## gaseous CHFClI, name: chlorofluoroiodomethane
ωB97M-V//ωB97X-D3(BJ) results
contribution of iodine 5p atomic orbitals to the molecular orbital that loses an electron on vertical ionization: 92 %
contribution of chlorine 3p atomic orbitals to the molecular orbital that loses an electron on vertical ionization: 7 %
RMS radius of the orbital vacated by vertical ionization: 1.6 Å

## gaseous SiOI, name: iodooxosilicon
ωB97M-V//ωB97X-D3(BJ) results
contribution of iodine 5p atomic orbitals to the molecular orbital that loses an electron on vertical ionization: 31 %
contribution of silicon 3s atomic orbitals to the molecular orbital that loses an electron on vertical ionization: 28 %
contribution of oxygen 2p atomic orbitals to the molecular orbital that loses an electron on vertical ionization: 20 %
contribution of silicon 3p atomic orbitals to the molecular orbital that loses an electron on vertical ionization: 17 %
fraction of the orbital vacated by vertical ionization not spanned by the occupied free-atom shells: 4 %
RMS radius of the orbital vacated by vertical ionization: 2.0 Å

## gaseous [CuI]2, name: copper monoiodide dimer
ωB97M-V//ωB97X-D3(BJ) results
contribution of iodine 5p atomic orbitals to the molecular orbital that loses an electron on vertical ionization: 61 %
contribution of copper 3d atomic orbitals to the molecular orbital that loses an electron on vertical ionization: 36 %
RMS radius of the orbital vacated by vertical ionization: 2.3 Å

## gaseous GaMeI2, name: diiodo(methyl)gallium
ωB97M-V//ωB97X-D3(BJ) results
contribution of iodine 5p atomic orbitals to the molecular orbital that loses an electron on vertical ionization: 98 %
RMS radius of the orbital vacated by vertical ionization: 2.2 Å

## gaseous AsOI2, name: diiodooxoarsenic
ωB97M-V//ωB97X-D3(BJ) results
contribution of iodine 5p atomic orbitals to the molecular orbital that loses an electron on vertical ionization: 49 %
contribution of oxygen 2p atomic orbitals to the molecular orbital that loses an electron on vertical ionization: 18 %
contribution of arsenic 4p atomic orbitals to the molecular orbital that loses an electron on vertical ionization: 18 %
contribution of arsenic 4s atomic orbitals to the molecular orbital that loses an electron on vertical ionization: 12 %
RMS radius of the orbital vacated by vertical ionization: 2.3 Å

## gaseous SiMe3I, name: iodotrimethylsilane
ωB97M-V//ωB97X-D3(BJ) results
contribution of iodine 5p atomic orbitals to the molecular orbital that loses an electron on vertical ionization: 92 %
contribution of carbon 2p atomic orbitals to the molecular orbital that loses an electron on vertical ionization: 6 %
RMS radius of the orbital vacated by vertical ionization: 1.7 Å

## gaseous AsI3, name: arsenic triiodide
ωB97M-V//ωB97X-D3(BJ) results
contribution of iodine 5p atomic orbitals to the molecular orbital that loses an electron on vertical ionization: 71 %
contribution of arsenic 4p atomic orbitals to the molecular orbital that loses an electron on vertical ionization: 19 %
contribution of arsenic 4s atomic orbitals to the molecular orbital that loses an electron on vertical ionization: 9 %
RMS radius of the orbital vacated by vertical ionization: 2.5 Å

## gaseous AlI3, name: aluminium triiodide
ωB97M-V//ωB97X-D3(BJ) results
contribution of iodine 5p atomic orbitals to the molecular orbital that loses an electron on vertical ionization: 100 %
RMS radius of the orbital vacated by vertical ionization: 2.8 Å

## gaseous Ru(allyl)I(CO)2, name: (allyl)dicarbonyliodoruthenium
ωB97M-V//ωB97X-D3(BJ) results
contribution of iodine 5p atomic orbitals to the molecular orbital that loses an electron on vertical ionization: 77 %
contribution of ruthenium 4d atomic orbitals to the molecular orbital that loses an electron on vertical ionization: 16 %
contribution of carbon 2p atomic orbitals to the molecular orbital that loses an electron on vertical ionization: 5 %
RMS radius of the orbital vacated by vertical ionization: 1.9 Å